First-principles data

a collision-limit estimate on PBE0-D3(BJ) gives the gas-phase reaction VO(NEtMe)3 → VO(NEtMe)2 + NEtMe (remark: not checked against measurements) a log10 of the upper limit to the high-pressure-limit rate constant (s⁻¹) at 200 °C of -8.3, a log10 of the upper limit to the high-pressure-limit rate constant (s⁻¹) at 300 °C of -3.2 and a log10 of the upper limit to the high-pressure-limit rate constant (s⁻¹) at 400 °C of 0.4.